r²SCAN predicts that IrLaPRhSn (P4/nmm) has a principal EFG component Vzz at the Sn site of -3.57 ×10²¹ V/m², a tin electric field gradient (EFG) asymmetry parameter of 0.00, a principal EFG component Vzz at the P site of -2.96 ×10²¹ V/m² and a phosphorus electric field gradient (EFG) asymmetry parameter of 0.00.